Calculated properties

Compound & System & Method & Remark & Result \\
\hline
P diffusion along the Σ11 (113)[1$\bar{1}$0] symmetric tilt grain boundary in fcc Rh & - & RPBE & the same calculation in r2SCAN missed its lab check & activation energy including any defect formation (along [1-10]) 2.01 eV; activation energy including any defect formation (along [33-2]) 2.34 eV; activation energy in the easiest direction minus the bulk's 0.11 eV; activation energy in the easiest direction minus the bulk's, plus the segregation energy -0.74 eV \\
interphase-boundary diffusion of S along coincidence-matched Ir(111)/O-terminated α-quartz SiO$_{2}$(0001) & lattices matched 13:4 by surface cells, in-plane rotation 13.9°, SiO$_{2}$ lattice strained to fit by -0.4% and -0.4% & DFT (PBEsol) & the same calculation in r2SCAN missed its lab check; an idealized interface & activation energy including any defect formation (along [-101]) 1.35 eV; activation energy including any defect formation (along [1-21]) 1.35 eV; activation energy in the easiest direction minus the bulk's -1.67 eV; activation energy in the easiest direction minus the bulk's, plus the segregation energy -4.53 eV \\
Al diffusion along the Σ13 (510)[001] symmetric tilt grain boundary in bcc Mo & - & RPBE & the same calculation in r2SCAN missed its lab check & activation energy including any defect formation (along [001]) 2.43 eV; activation energy including any defect formation (along [1-50]) 4.02 eV \\
Ge diffusion along the (10-11)[1-210] symmetric tilt grain boundary in hcp Ru & - & RPBE & the same calculation in r2SCAN missed its lab check & activation energy including any defect formation (along [1-210]) 3.51 eV; activation energy including any defect formation (along [10-1-2]) 4.13 eV; activation energy in the easiest direction minus the bulk's -0.65 eV; activation energy in the easiest direction minus the bulk's, plus the segregation energy -1.29 eV \\